First-principles data

Crystal & Symmetry & Functional & Remark & Result \\
\hline
Ti2CGa MAX phase & P63/mmc & vdW-DF-C09 & doubtful: it includes the strain energy of another functional's geometry & formation enthalpy -0.87 eV per atom \\
B6 V2 Zr1 & R$\bar{3}$m & PET-OMAD-S (machine-learned potential) & - & bulk modulus B 236 GPa \\